Simulation summary

compound & case & method & remark & E_seg relative to a substitutional site in bulk TiSi2 (negative if bound) [eV] \\
\hline
Sb substituting for Si at the (113) twin boundary in C54 TiSi2 & substituting for Si 3.5 Å from the boundary plane, one solute atom per 0.72 nm², with a the shortest axis and c the longest & DFT-r2SCAN & not checked against measurements & 0.04 \\